Computed values

When Ir3Mn (space group P63/mmc) is calculated with PBEsol (remark: not the ground state), the density of states within about 0.2 eV of the Fermi energy is 0.976 states/eV per atom, the DOS spin polarization near E_F is 46.32 % and the maximum atom-resolved spin moment is 1.947 μ_B.
When Pt3Se4S2 (space group R3) ((0001) plane strained biaxially by +2%) is calculated with PBE (remark: doubtful), the density of states within about 0.2 eV of the Fermi energy is 0.184 states/eV per atom.
We ran rev-vdW-DF2 on YZnTlC2 (space group P-4m2) (on the lattice of ScZnTlC2) (remark: doubtful) and found that its density of states within about 0.2 eV of the Fermi energy is 0.283 states/eV per atom.
We ran PBEsol on bcc W ((001) plane strained biaxially by -1%) and found that its density of states within about 0.2 eV of the Fermi energy is 0.458 states/eV per atom, its ⟨v_F⟩ is 8.247 10⁵ m/s and its direction-averaged in-plane stress σ_ip (positive for tension) is -5.700 GPa.
We ran r²SCAN on RuCoNiAl6 (space group P3m1) and found that its density of states within about 0.2 eV of the Fermi energy is 0.492 states/eV per atom.
When WTaCN (space group R3m) is calculated with PBEsol, the density of states within about 0.2 eV of the Fermi energy is 0.317 states/eV per atom and the ⟨v_F⟩ is 6.737 10⁵ m/s.
We ran PBEsol on Sn3Si7 (space group R3m) (+3% uniaxial deformation along [11-20]) and found that its density of states within about 0.2 eV of the Fermi energy is 0.063 states/eV per atom, its strain energy is 6.302 meV atom⁻¹ and its uniaxial tensile stress (negative in compression) is 2.865 GPa.
When Cd2SeTe (space group R-3m) is calculated with PBE, the density of states within about 0.2 eV of the Fermi energy is 0.311 states/eV per atom and the ⟨v_F⟩ is 4.515 10⁵ m/s.
When cubic Laves phase LaAl2 (space group Fd-3m) (at 4.5 GPa) is calculated with LDA, the density of states within about 0.2 eV of the Fermi energy is 0.606 states/eV per atom.
We ran LDA on TiGe (space group Fm-3m) and found that its density of states within about 0.2 eV of the Fermi energy is 0.310 states/eV per atom, its ⟨v_F⟩ is 3.647 10⁵ m/s, its isotropic shear modulus μ (Hill approximation) is 35.72 GPa, its Young's modulus E in the Hill approximation is 98.15 GPa, its elastic stiffness constant C11 is 301.1 GPa and its elastic stiffness constant C12 is 43.75 GPa.
When FeCaSr2O4 (space group Pmmm) is calculated with r²SCAN, the density of states within about 0.2 eV of the Fermi energy is 0.164 states/eV per atom, the DOS spin polarization near E_F is 35.67 % and the maximum atom-resolved spin moment is 3.463 μ_B.
When AlCuAg (space group P3m1) (at a pressure of 9 GPa) is calculated with LDA (VWN), the density of states within about 0.2 eV of the Fermi energy is 0.295 states/eV per atom and the ⟨v_F⟩ is 9.263 10⁵ m/s.